Calculated properties

## MgNiSn2O6 in No. 146, ↑↓↑↓ spin stacking of (10-11) planes
hybrid DFT (HSE06) results
largest on-site spin moment: 1.737 μB

## C6H14O5 in No. 5, P = 3 GPa
HLE16 results
theoretical energy gap: 7.8 eV

## Hf3PtSe8 in P-1, P-1 order
rev-vdW-DF2 results
ΔH_f: -1.0 eV per atom

## Ba2Ca2PBiS in No. 107
MACE-MPA-0+D3(BJ) (machine-learned potential) results
lowest zone-centre optic mode frequency (negative when imaginary): 12.18 cm⁻¹